{"formula": "Hg4SeTe3", "sg": "I-42m", "xc": "PET-MAD-S 1.6 (machine-learned potential)", "remark": "without LO-TO splitting", "highest phonon wavenumber at q = 0 (without LO–TO splitting) [cm⁻¹]": 153}